* Te solute at the Σ5(310)[001] STGB in fcc Cu, one solute per 0.81 nm² of boundary area: DFT (r2SCAN) (remark: this method missed its lab check) segregation energy from a substitutional site in bulk Cu (negative if bound) (most stable site) -1.16 eV